First-principles data

Crystal	Case	Method	Remark	Zn 1s binding energy shift in the initial-state approximation, relative to the Zn mean in the pristine film [eV]	Zn 1s binding energy shift in the initial-state approximation, relative to the same atom without the defect [eV]
amorphous InGaZnO4 (cooled at 3 K/ps)	Zn atom (bonded to 4 O; 3.40 Å from the defect) at interstitial H (charge -1; as H on metal; nearest metals Zn at 1.7 Å, Ga at 1.8 Å, Ga at 3.0 Å, Zn at 3.3 Å and Ga at 3.3 Å)	r2SCAN meta-GGA	not checked against measurements; a learned potential made the glass; usually not the lowest form at this charge; includes a lasting rearrangement of the glass; without the cell's charged background, about 0.2 eV higher per unit of positive charge; with the core hole its sign may differ	0.09	-0.14